Computed values

DFT (r2SCAN) run on Zn on Si's site near the interface of amorphous SiO2 on amorphous InGaZnO4 (model 2), 0.9 Å deep in the a-SiO2 layer measured from interface 2, bonded to 4 O (remark: one site in one model; shallow levels aren't counted; includes a wider rearrangement of the stack) finished: most stable charge state over the full E_F range of the a-InGaZnO4 bandgap = -2 e
DFT (r2SCAN) run on C_O near the a-Al2O3/a-InGaZnO4 interface, depth in a-InGaZnO4 = 6.3 Å, relative to interface 2 (remark: one site in one model; shallow levels aren't counted; includes a wider rearrangement of the stack; a lower state of another sort isn't counted) finished: most stable charge state over the full E_F range of the a-InGaZnO4 bandgap = 6 e